DFT results

Q: What does r2SCAN+D4 give for TaTe3 [P21/m]?
A: The D_calc is 8.15 g cm⁻³ and the density of states at the Fermi level is 0.26 per eV per atom.

Q: What does DFT-r2SCAN give for CsTaO2(OH)2 [Ama2]?
A: The D_calc is 6.43 g cm⁻³ and the cohesive energy is 5.20 eV atom⁻¹.